DFT results

We ran scalar-relativistic r2SCAN on a pair of neutral O and Os atoms in vacuum (most stable electronic state found within the spin-unrestricted approach) and found that its expectation value of S² (0.5 Å apart) is 2.01, its expectation value of S² (0.6 Å apart) is 2.01, its expectation value of S² (0.7 Å apart) is 0.00, its expectation value of S² (0.8 Å apart) is 0.00, its expectation value of S² (0.9 Å apart) is 0.00 and its expectation value of S² (1 Å apart) is 0.00.

When a pair of neutral H and N atoms in vacuum (most stable electronic state found within the spin-unrestricted approach) is calculated with scalar-relativistic r2SCAN, the expectation value of S² (0.05 Å apart) is 2.01, the expectation value of S² (0.07 Å apart) is 2.01, the expectation value of S² (0.1 Å apart) is 2.01, the expectation value of S² (0.125 Å apart) is 2.01, the expectation value of S² (0.15 Å apart) is 2.01 and the expectation value of S² (0.2 Å apart) is 2.01.

When an isolated pair of neutral Sb and Hg atoms (lowest electronic state found, spin-unrestricted) is calculated with scalar-relativistic r2SCAN, the expectation value of S² (0.4 Å apart) is 0.77, the expectation value of S² (0.45 Å apart) is 0.76, the expectation value of S² (0.5 Å apart) is 0.76, the expectation value of S² (0.6 Å apart) is 3.76, the expectation value of S² (0.7 Å apart) is 0.76 and the expectation value of S² (0.8 Å apart) is 0.75.

We ran scalar-relativistic r2SCAN on a pair of neutral N and I atoms in vacuum (most stable electronic state found within the spin-unrestricted approach) and found that its expectation value of S² (0.5 Å apart) is 2.00, its expectation value of S² (0.6 Å apart) is 0.00, its expectation value of S² (0.7 Å apart) is 0.00, its expectation value of S² (0.8 Å apart) is 0.00, its expectation value of S² (0.9 Å apart) is 2.01 and its expectation value of S² (1 Å apart) is 2.01.

When a pair of neutral Kr and Hf atoms in vacuum (most stable electronic state found within the spin-unrestricted approach) is calculated with scalar-relativistic r2SCAN, the expectation value of S² (1.4 Å apart) is 1.01, the expectation value of S² (1.5 Å apart) is 1.01, the expectation value of S² (1.6 Å apart) is 1.01, the expectation value of S² (1.8 Å apart) is 2.22, the expectation value of S² (2 Å apart) is 2.22 and the expectation value of S² (2.2 Å apart) is 2.23.

We ran scalar-relativistic r2SCAN on a pair of neutral S and Ca atoms in vacuum (most stable electronic state found within the spin-unrestricted approach) and found that its expectation value of S² (1 Å apart) is 2.00, its expectation value of S² (1.1 Å apart) is 2.00, its expectation value of S² (1.2 Å apart) is 0.00, its expectation value of S² (1.3 Å apart) is 2.00, its expectation value of S² (1.4 Å apart) is 2.00 and its expectation value of S² (1.5 Å apart) is 0.10.

We ran scalar-relativistic r2SCAN on a pair of neutral As and Se atoms in vacuum (most stable electronic state found within the spin-unrestricted approach) and found that its expectation value of S² (2 Å apart) is 0.76.

When a pair of neutral He and Lu atoms in vacuum (most stable electronic state found within the spin-unrestricted approach) is calculated with scalar-relativistic r2SCAN, the expectation value of S² (0.8 Å apart) is 0.79, the expectation value of S² (0.9 Å apart) is 0.80, the expectation value of S² (1 Å apart) is 0.81, the expectation value of S² (1.1 Å apart) is 0.82, the expectation value of S² (1.2 Å apart) is 0.84 and the expectation value of S² (1.3 Å apart) is 0.85.